| Compound | Space group | Theory | Formation energy [eV per atom] |
|---|---|---|---|
| triclinic Ag6BiSbS4Se4 | P1 | PBEsol | -0.05 |
| monoclinic GaAl6NAs6 | Cm | MACE-MPA-0 (machine-learned potential) | -0.47 |
| Zn2SnSiAs4 | I-42m | PBEsol | -0.15 |
| orthorhombic MoIr3 | Cmcm | r2SCAN | -0.36 |